Formula & Case & Functional & Remark & Result \\
\hline
the reaction RuOF3* → RuOF2* + F* on Ru(0001) & - & RPBE//rev-vdW-DF2 & - & forward barrier E_a,fwd, referenced to the adsorbed reactant 0.45 eV \\
scission of surface-bound CH3C into surface-bound CH3 and a carbon adatom on the Al/Ni termination of NiAl(110) & - & optB88-vdW//rev-vdW-DF2 & the same calculation in rev-vdW-DF2 missed its lab check & forward barrier E_a,fwd, referenced to the adsorbed reactant 1.45 eV \\
the reaction CH3CH2O* → CH3CHO* + H* on W(110) & - & RPBE//rev-vdW-DF2 & - & forward barrier E_a,fwd, referenced to the adsorbed reactant 0.93 eV \\
decomposition of surface-bound RuH(PF3)3 to Ru(PF3)3* and H* on Ru/Si-terminated CsCl-type RuSi (110) & - & optB88-vdW//rev-vdW-DF2 & the same calculation in rev-vdW-DF2 missed its lab check & forward barrier E_a,fwd, referenced to the adsorbed reactant 1.08 eV \\
IrCl(CO)* → IrCl* + CO* on Ir(111) & - & r²SCAN+rVV10//rev-vdW-DF2 & the same calculation in rev-vdW-DF2 missed its lab check & forward barrier E_a,fwd, referenced to the adsorbed reactant 0.46 eV \\
*MoF5 → *MoF4 + *F on t-MoSi2(112) (tetragonal phase, Si-terminated) & - & RPBE//rev-vdW-DF2 & further bonds break past the saddle & forward barrier E_a,fwd, referenced to the adsorbed reactant 0.19 eV; transition-state energy referenced to the vapor-phase reactant -1.54 eV \\
CH2CHCHC* dissociation to CHCHCHC* + H* on the CoSi(100) surface exposing both Co and Si & - & r²SCAN+rVV10//rev-vdW-DF2 & the same calculation in rev-vdW-DF2 missed its lab check; the slab's lower magnetic state isn't used & forward barrier E_a,fwd, referenced to the adsorbed reactant 0.37 eV \\
cleavage of hydrogen from surface-bound CH3NH2, with CH2NH2 and H both staying adsorbed, on Mo3Si(110) terminated by silicon & - & rev-vdW-DF2 & this method missed its lab check & forward barrier E_a,fwd, referenced to the adsorbed reactant 1.44 eV; transition-state energy referenced to the vapor-phase reactant 0.15 eV \\
the reaction SiI(CH3)2* → Si(CH3)2* + I* on Cu(111) & - & r²SCAN+rVV10//rev-vdW-DF2 & the same calculation in rev-vdW-DF2 missed its lab check; an adsorbate has partly split; the top lies below the separated reactants or products & forward barrier E_a,fwd, referenced to the adsorbed reactant -0.02 eV \\
CCHC(O)CCHC* → CCHC(C)O* + CHC* on Mo(110) & - & RPBE//rev-vdW-DF2 & - & forward barrier E_a,fwd, referenced to the adsorbed reactant 0.72 eV \\
O atom transfer from adsorbed HCHO to the Si-terminated C54-TiSi2(111) surface, leaving CH2* & - & optB88-vdW//rev-vdW-DF2 & the same calculation in rev-vdW-DF2 missed its lab check & forward barrier E_a,fwd, referenced to the adsorbed reactant 0.55 eV; transition-state energy referenced to the vapor-phase reactant -0.98 eV \\
dissociation of adsorbed cyclo[C(CH2CH3)(SiCl2)CHCHCHCH] into adsorbed EtCp and SiCl2 on the Ni-terminated δ-Ni2Si(100) surface (lattice parameters b < a < c) & - & rev-vdW-DF2 & this method missed its lab check & forward barrier E_a,fwd, referenced to the adsorbed reactant 1.32 eV \\
the reaction Cu(hfac)* → Cu(CF3C(O)CC(CF3)O)* + H* on Al-terminated θ-CuAl2(001) & hfac: hexafluoroacetylacetonate & optB88-vdW//rev-vdW-DF2 & the same calculation in rev-vdW-DF2 missed its lab check; the barrier may be too low, as DFT didn't follow the whole path & forward barrier E_a,fwd, referenced to the adsorbed reactant 2.18 eV \\
reaction Zr(CH2)* → Zr* + CH2* on Si-terminated ZrSi2(021) (axes c < a < b) & - & RPBE//rev-vdW-DF2 & - & forward barrier E_a,fwd, referenced to the adsorbed reactant 0.73 eV \\
HCHO_ad → HCO_ad + H_ad on the (010) facet of ScSi terminated by both Sc and Si (axis lengths c < a < b) & - & RPBE//rev-vdW-DF2 & - & forward barrier E_a,fwd, referenced to the adsorbed reactant 1.06 eV; transition-state energy referenced to the vapor-phase reactant -0.56 eV \\
CH2C(C)CH* dissociation to CH2CC* + CH* on RuAl(100)-Al & - & r²SCAN+rVV10//rev-vdW-DF2 & the same calculation in rev-vdW-DF2 missed its lab check & forward barrier E_a,fwd, referenced to the adsorbed reactant 1.20 eV \\
the reaction Rh(C2H5)F5* → RhF5* + C2H5* on Rh(111) & - & optB88-vdW//rev-vdW-DF2 & the same calculation in rev-vdW-DF2 missed its lab check; a much lower path may exist & forward barrier E_a,fwd, referenced to the adsorbed reactant 1.37 eV \\
*SiF3CH3 → *SiF2CH3 + *F on t-WSi2(112) (tetragonal phase, Si-terminated) & - & rev-vdW-DF2 & this method missed its lab check & forward barrier E_a,fwd, referenced to the adsorbed reactant 0.97 eV; transition-state energy referenced to the vapor-phase reactant 0.67 eV \\
the reaction cyclo[CH(CH2CH3)CH2CH2CH2CH2]* → cyclo[C(CH2CH3)CH2CH2CH2CH2]* + H* on Si-terminated NiSi2(111) & - & r²SCAN+rVV10//rev-vdW-DF2 & the same calculation in rev-vdW-DF2 missed its lab check & forward barrier E_a,fwd, referenced to the adsorbed reactant 1.54 eV; transition-state energy referenced to the vapor-phase reactant 1.00 eV \\
SiH3OCH(CH2N(CH3)2)(CH3)* → SiH3* + dmap* on the Ni/Si-terminated NiSi(111) surface & dmap: 1-dimethylamino-2-propoxide & RPBE//rev-vdW-DF2 & the path may rise further; it probably has a faster way to split; only an estimate, as no saddle converged; the reactant is unbound in this method, so this means little & forward barrier E_a,fwd, referenced to the adsorbed reactant 0.82 eV \\
cleavage of hydrogen from surface-bound CNH2, with CNH and H both staying adsorbed, on Al3Ta(110) terminated by aluminum & - & optB88-vdW//rev-vdW-DF2 & the same calculation in rev-vdW-DF2 missed its lab check & forward barrier E_a,fwd, referenced to the adsorbed reactant 1.23 eV \\
SiClCH3* -> SiCH3* + Cl* on RhSi(011) with the MnP structure, Si-terminated, in the b < a < c setting & - & RPBE//rev-vdW-DF2 & - & forward barrier E_a,fwd, referenced to the adsorbed reactant 0.19 eV \\
cleavage of hydrogen from surface-bound CH3NH, with CH3N and H both staying adsorbed, on TaSi2(10-12) terminated by silicon & - & optB88-vdW//rev-vdW-DF2 & the same calculation in rev-vdW-DF2 missed its lab check & forward barrier E_a,fwd, referenced to the adsorbed reactant 1.21 eV \\
dissociation of AlH(N(CH3)3)* into Al(N(CH3)3)* and H* on Al/Co-terminated CoAl(110) & - & r²SCAN+rVV10//rev-vdW-DF2 & the same calculation in rev-vdW-DF2 missed its lab check; the slab's lower magnetic state isn't used & forward barrier E_a,fwd, referenced to the adsorbed reactant 0.05 eV \\
surface reaction CH2CHCH2* → CH2CCH2* + H* on the Si-terminated IrSi(011) surface (axes b < a < c) & - & RPBE//rev-vdW-DF2 & - & forward barrier E_a,fwd, referenced to the adsorbed reactant 1.41 eV \\